Computed values

r2SCAN on HSE06 geometries run on wurtzite ZnO [P63mc], vanadium (V, which isn't a vacancy) on Zn's site, charge +2, spin 1/2, about Cs symmetry, nucleus: Zn with 4 O at 1.94 to 2.10 Å, 3.28 Å from the atom with the most spin, mean of 4 alike (remark: the isotropic part lacks core polarization) finished: isotropic hyperfine coupling constant of ⁶⁷Zn = 6.79 MHz, ⁶⁷Zn dipolar hyperfine coupling T (A∥ = a_iso + 2T) = 0.33 MHz